First-principles data

We ran r²SCAN on a (100)-oriented Zn4CdS3Se2 surface (space group I-4m2, no. 119) (5.9 Å film) and found that its surface energy is 0.5 J/m^2. When a (100)-oriented Ga4Eu surface (space group I4/mmm, no. 139) (8.6 Å film) is calculated with HSE (remark: doubtful: it includes the strain energy of another functional's geometry), the surface energy is 0.7 J/m^2. We ran HISS on a (100)-oriented BiPd4Pt4 surface (space group I4/mmm, no. 139) (12.7 Å film) (remark: doubtful: it includes the strain energy of another functional's geometry) and found that its surface energy is 1.6 J/m^2. When a (11-20)-oriented Bi2TiHf3P2 surface (space group P3m1, no. 156) (9.4 Å film) is calculated with GAM (remark: doubtful: it includes the strain energy of another functional's geometry), the surface energy is 1.3 J/m^2. When a (100)-oriented AgPt5 surface (space group Cmmm, no. 65) (7.9 Å film) is calculated with GGA-PBEsol, the surface energy is 2.0 J/m^2. When the (100) surface of NiSbAs (space group Pmn21) (9.3 Å film) is calculated with HSE (remark: doubtful: it includes the strain energy of another functional's geometry), the surface energy is 1.0 J/m^2. We ran r²SCAN+rVV10 on a (100)-oriented CoCaSi surface (space group P4/nmm, no. 129) (13.5 Å film) and found that its surface energy is 1.6 J/m^2. When the (010) surface of GeS2 (space group Fdd2) (20.7 Å film) is calculated with MACE-MPA-0 (machine-learned potential), the surface energy is 0.2 J/m^2. When a (010)-oriented Ni3Pt3Co surface (space group Imm2, no. 44) (9.0 Å film) is calculated with r²SCAN, the surface energy is 2.2 J/m^2. When a (100)-oriented AuBa2 surface (space group I4/mcm, no. 140) (3.9 Å film) is calculated with r²SCAN+rVV10, the surface energy is 0.5 J/m^2. We ran GGA-PBEsol on a (110)-oriented Rh4Sc surface (space group I4/m, no. 87) (12.9 Å film) and found that its surface energy is 2.9 J/m^2. When a (11-20)-oriented HfSc3C2S2 surface (space group P3m1, no. 156) (5.1 Å film) is calculated with PET-OMat-S (machine-learned potential), the surface energy is 1.9 J/m^2. We ran HISS on a (11-20)-oriented CuLa2Si surface (space group R3m, no. 160) (4.2 Å film) (remark: doubtful: it includes the strain energy of another functional's geometry) and found that its surface energy is 0.9 J/m^2. We ran SOGGA on a (110)-oriented surface of PrCrO4 (praseodymium chromate(V)) (space group I41/amd, no. 141) (5.1 Å film) (remark: doubtful: it includes the strain energy of another functional's geometry) and found that its surface energy is 0.7 J/m^2. We ran r²SCAN+rVV10 on a (10-11)-oriented Cr6ScGe6 surface (space group P6/mmm, no. 191) (7.6 Å film) (remark: doubtful: the cells may be in different spin or electronic states, so their differences needn't come from the stated change) and found that its surface energy is 1.6 J/m^2. We ran HSE on a (100)-oriented ScSrAs surface (space group P4/nmm, no. 129) (14.9 Å film) (remark: doubtful: it includes the strain energy of another functional's geometry) and found that its surface energy is 0.8 J/m^2.